First-principles data

[PBEsol] elemental rhodium (Fm-3m, cubic), silicon atoms randomly occupying rhodium lattice sites, defect-to-lattice-site ratio 2.9:100: typical distance from Si to the nearest Si = 4.17 Å, typical distance from Si to the nearest Rh = 2.60 Å, typical distance from Rh to the nearest Rh = 2.65 Å
[PBEsol] amorphous Ti5Si3, melt-quenched (remark: a learned potential made the glass): typical distance from Si to the nearest Si = 2.52 Å, typical distance from Si to the nearest Ti = 2.51 Å, typical distance from Ti to the nearest Ti = 2.73 Å
[PBEsol] Cr3Si (Pm-3n), antisite disorder, long-range order parameter 0.75, where 1 is ordered and 0 random: typical distance from Si to the nearest Si = 2.54 Å, typical distance from Si to the nearest Cr = 2.48 Å, typical distance from Cr to the nearest Cr = 2.22 Å
[PBEsol] Ru2Si (Pnma), antisite disorder, long-range order parameter 0.74, where 1 is ordered and 0 random: typical distance from Si to the nearest Si = 2.74 Å, typical distance from Si to the nearest Ru = 2.40 Å, typical distance from Ru to the nearest Ru = 2.60 Å
[PBEsol] amorphous Zr2Si, melt-quenched (remark: a learned potential made the glass): typical distance from Si to the nearest Si = 2.72 Å, typical distance from Si to the nearest Zr = 2.66 Å, typical distance from Zr to the nearest Zr = 2.98 Å
[PBEsol] trivanadium silicide (Pm-3n, cubic), random substitution of vanadium by silicon, 6.2 defects per 100 lattice sites, i.e. 8% of the V sublattice: typical distance from Si to the nearest Si = 2.67 Å, typical distance from Si to the nearest V = 2.54 Å, typical distance from V to the nearest V = 2.31 Å
[PBEsol] titanium monosilicide (Pnma, orthorhombic), titanium atoms randomly occupying silicon lattice sites, 3.1 defects per 100 lattice sites, i.e. 6% of the Si sublattice: typical distance from Si to the nearest Si = 2.39 Å, typical distance from Si to the nearest Ti = 2.54 Å, typical distance from Ti to the nearest Ti = 3.08 Å
[PBEsol] trimolybdenum silicide (Pm-3n, cubic), silicon atoms randomly occupying molybdenum lattice sites, 6.2 defects per 100 lattice sites, i.e. 8% of the Mo sublattice: typical distance from Si to the nearest Si = 2.69 Å, typical distance from Si to the nearest Mo = 2.66 Å, typical distance from Mo to the nearest Mo = 2.42 Å